Computed values

compound, system, functional, remark, result
wurtzite GaN, "(Zn(Ga) + F(i)) complex, charge -1, spin 1/2, about Cs symmetry, nucleus: N with 3 Ga at 1.89 to 1.94 Å, with the most spin", hybrid DFT (HSE06), -, isotropic hyperfine parameter A_iso of ¹⁴N 32.7 MHz; nitrogen-14 anisotropic hyperfine parameter (A∥ − a)/2 38.9 MHz; CQ(¹⁴N) 4.05 MHz; quadrupole asymmetry parameter 0.02; spin-up minus spin-down electron count in the atom's Voronoi cell 0.808 electrons; PAW-sphere s spin population of the atom 0.022 electrons
corundum (Al2O3), "(Y(Al) + O(i)) complex, charge +2, spin 1, about C1 symmetry, nucleus: Al with 6 O at 1.80 to 2.04 Å, 3.19 Å from the atom with the most spin", hybrid DFT (HSE06), the isotropic part lacks core polarization, ²⁷Al principal hyperfine constant Aii (smallest in magnitude) 4.33 MHz; principal ²⁷Al hyperfine coupling of second-largest magnitude 5.36 MHz; largest-magnitude principal value of the ²⁷Al hyperfine tensor 11.2 MHz
gaseous Fe(C4H6)(CO), name: (butadiene)(carbonyl)iron, G0W0@ωB97X-D3(BJ)//ωB97X-D3(BJ), not checked against measurements; spin-contaminated, "ionisation energy of occupied level 13, counted from the highest, degenerate levels grouped 13.0 eV; ionisation energy of occupied level 14, counted from the highest, degenerate levels grouped 14.3 eV; ionisation energy of occupied level 15, counted from the highest, degenerate levels grouped 14.3 eV; ionisation energy of occupied level 16, counted from the highest, degenerate levels grouped 14.9 eV; ionisation energy of occupied level 17, counted from the highest, degenerate levels grouped 15.0 eV; ionisation energy of occupied level 18, counted from the highest, degenerate levels grouped 15.1 eV"
Si-H bond scission in Si(SiH3)2(OH)-H by OH⁻ and N(CH3)4⁺ in aqueous solution (model of silicon), "3 further explicit waters, etchant at 1 mol/L, its parts already together, associative path", LC-ωPBE-D3(BJ)/SMD//B3LYP-D4, "this method missed its lab check; in ωB97M-V/SMD it lies below a neighboring minimum, so is no barrier from that side", free energy of the third activated complex (H transfer) relative to the sum of the individual reactant free energies at 25 °C 16.2 kJ mol⁻¹
reaction Cu(hfac)(vtms)* → Cu(CF3C(O)CC(CF3)O)(vtms)* + H* on Al-terminated θ-CuAl2(001) precovered with 21.9 Cu per nm², "1.83 nm² cell, hfac: hexafluoroacetylacetonate, vtms: vinyltrimethylsilane, SiC5H12", harmonic transition-state theory on rev-vdW-DF2, "this method missed its lab check on clean surfaces' barriers; the surface itself rearranges; counts from the reactant's rearranged layer; the top may be too high, as its layer is in a higher form than the reactant's; the layer is metastable; may be too fast, as any rise to the separated fragments isn't counted", log10 of the reaction probability per gas-surface collision at 300 °C -0.7
β-Ga2O3, "(C(O) + Ti(Ga)) complex, charge -1, on the O site with 4 Ga at 1.87 to 2.07 Å and the Ga site with 6 O at 1.94 to 2.07 Å, atom: C with 3 Ga at 1.88 to 2.00 Å and 1 Ti at 1.93 Å, part of the defect", r²SCAN ΔSCF, such values missed their lab check, "C 1s BE shift due to initial-state effects, relative to the C_i defect at q = +4 -10.18 eV"
interstitial C atom close to the interface between Al2O3 and 4H-SiC(0001), "0.6 Å into the amorphous Al2O3 from interface 2, the C face, (000-1), of 4H-SiC against Al2O3, bonded to 1 C + 1 O at charge +2, bonded to 1 Al + 1 C + 1 O at charge -4", HISS, one site in one model; a metastable level in HSE06; the glass itself may hold the carrier; includes a wider rearrangement of the stack; the same calculation in HSE06 missed its lab check, 0/-1 trap level above the valence band edge of 4H-SiC 3.25 eV
Ti(cyclo[CCHCHCHCH])* → Ti* + cyclo[CCHCHCHCH]* on Si/Ti-terminated Ti5Si3(0001), -, harmonic transition-state theory on optB88-vdW//rev-vdW-DF2, the same calculation in rev-vdW-DF2 missed its lab check on barriers; the program warned about an electronic state; the saddle has no imaginary mode on a rigid slab, log10 k_fwd (s⁻¹) at 200 °C 4.7; log10 k_fwd (s⁻¹) at 300 °C 6.1; log10 k_fwd (s⁻¹) at 400 °C 7.1; base-10 logarithm of the per-site reverse rate constant in s⁻¹ at 300 °C and unit coverages 9.1